Calculated properties

1. uncovered (0001) face of cobalt, Si atom (bonded to 3 H and N, and to 2 Co of the surface) of intact adsorbed trisilylamine, coverage 1.19 per nm²: PBEsol ΔSCF on r2SCAN+rVV10 geometries (remark: its lab check passed, but had no case like this; at best metastable, as a reacted form is lower) Si 2p3/2 BE (vs. E_F, one-point calibration to experiment) 100.42 eV
2. bare NiSi(010), in the setting Pnma, whose b is the shortest axis, surface Si atom (bonded to 4 Ni and Si, and to N of the adsorbate; 0.2 Å above the adsorbate-free surface's top heavy atom; one of 2 alike) beside intact adsorbed Zr(NEtMe)4, coverage 0.44 per nm²: RPBE ΔSCF on r2SCAN+rVV10 geometries (remark: its lab check passed, but had no case like this; the thin slab distorts; the surface is metastable, as it has a lower form; partly dissociated, with a bond stretched by over 18%) Si 2p3/2 BE (vs. E_F, one-point calibration to experiment) 99.77 eV, Si 2p3/2 binding energy shift relative to the substrate peak 0.10 eV
3. clean (110) surface of InP, Si atom (in Cl3Si; bonded to 3 Cl, and to P of the surface) of reacted SiCl4 (split into Cl3Si (on P) and Cl (on In)), coverage 0.68 per nm²: r2SCAN ΔSCF on r2SCAN+rVV10 geometries (remark: its lab check passed, but had no case like this; other products may be lower) Si 2p3/2 BE (vs. E_vac of the adsorbate-free surface, one-point calibration to experiment) 107.91 eV
4. clean β-Si3N4(10-10) slab, surface Si atom (bonded to 3 N, and to Br of the adsorbate; 0.2 Å above the adsorbate-free surface's top heavy atom) beside intact adsorbed HBr, coverage 0.76 per nm²: HSE06 ΔSCF on r2SCAN+rVV10 geometries (remark: its lab check passed, but had no case like this; at best metastable, as a reacted form is lower) Si 2p3/2 BE (vs. E_vac of the adsorbate-free surface, one-point calibration to experiment) 108.41 eV, Si 2p3/2 binding energy shift relative to the substrate peak 0.97 eV
5. bare In0.5Ga0.5As(110), Si atom (in ClH2Si; bonded to 2 H and Cl, and to As of the surface) of reacted SiH2Cl2 (split into ClH2Si (on As) and Cl (on Ga)), coverage 0.69 per nm²: HSE06 ΔSCF on r2SCAN+rVV10 geometries (remark: its lab check passed, but had no case like this; the alloy is an ordered stand-in; other products may be lower) Si 2p3/2 BE (vs. E_vac of the adsorbate-free surface, one-point calibration to experiment) 106.35 eV
6. bare rutile TiO2(110), Si atom (in SiH3; bonded to 3 H, and to O of the surface) of the adsorbed product of the step SiH3(NiPr2) → SiH3* + NiPr2*, coverage 0.87 per nm²: r2SCAN ΔSCF on r2SCAN+rVV10 geometries (remark: its lab check passed, but had no case like this; the product may have lower forms) Si 2p3/2 BE (vs. E_vac of the adsorbate-free surface, one-point calibration to experiment) 107.10 eV
7. α-cristobalite SiO2 (101) with silanol number α_OH = 4.9 nm⁻² (single silanols), Si atom (in H5N2Si; bonded to 2 H and N, and to O of the surface) of the adsorbed product of the step O-SiH3* + N2H4 → O-SiH2(NHNH2)* + H2 (earlier: SiH3(NiPr2) binds at O-H and loses NiPr2 as HNiPr2), coverage 0.61 per nm²: r2SCAN ΔSCF on r2SCAN+rVV10 geometries (remark: its lab check passed, but had no case like this; the product may have lower forms) Si 2p3/2 BE (vs. E_vac of the adsorbate-free surface, one-point calibration to experiment) 107.43 eV, Si 2p3/2 binding energy shift relative to the substrate peak -1.21 eV, Si 2p3/2 core-level shift excluding final-state screening, relative to the same line of the substrate -1.20 eV, core-hole screening contribution to the Si 2p3/2 BE shift relative to the substrate signal -0.01 eV
8. clean 4H-SiC (11-20), surface Si atom (bonded to 3 C, and to C of the adsorbate; level with the adsorbate-free surface's top heavy atom) beside intact adsorbed pyridine, coverage 0.93 per nm²: r2SCAN ΔSCF on r2SCAN+rVV10 geometries Si 2p3/2 BE (vs. E_vac of the adsorbate-free surface, one-point calibration to experiment) 105.14 eV, Si 2p3/2 binding energy shift relative to the substrate peak -0.39 eV, Si 2p3/2 core-level shift excluding final-state screening, relative to the same line of the substrate -0.54 eV, core-hole screening contribution to the Si 2p3/2 BE shift relative to the substrate signal 0.15 eV
9. Si0.5Ge0.5(100)-(2×1), with one Cl on each dimer atom, Si atom (in H8NSi3; bonded to 3 H and N; one of 2 alike) of reacted trisilylamine (split into ClH8NSi3 (with Cl from the slab, with no bond to the surface) and H (on Ge)), coverage 0.82 per nm²: r2SCAN ΔSCF on r2SCAN+rVV10 geometries (remark: its lab check passed, but had no case like this; one random arrangement of the alloy; other products may be lower) Si 2p3/2 BE (vs. E_vac of the adsorbate-free surface, one-point calibration to experiment) 106.28 eV, Si 2p3/2 binding energy shift relative to the substrate peak 0.97 eV, Si 2p3/2 core-level shift excluding final-state screening, relative to the same line of the substrate -1.22 eV, core-hole screening contribution to the Si 2p3/2 BE shift relative to the substrate signal 2.19 eV